Simulation summary

At the HSE06 level, NbTa₂W₃ (Amm2) (remark: doubtful: it includes the strain energy of another functional's geometry) shows a formation energy of -0.06 eV/atom.

At the MACE-MPA-0 (machine-learned potential) level, Al₄SnO₈ (C2/m) shows a bulk modulus of 161 GPa.